Crystal; Case; Method; Remark; Equilibrium charge state for EF = E_VBM of a-La2O3 [e]; q(EF = E_CBM), a-La2O3 [e]
vacant O site near the boundary between non-crystalline La2O3 and non-crystalline SiO2; site in the amorphous SiO2 film, 3.3 Å off interface 1, CN = 2 (Si); HISS; "one site in one model; shallow levels aren't counted"; 2; -2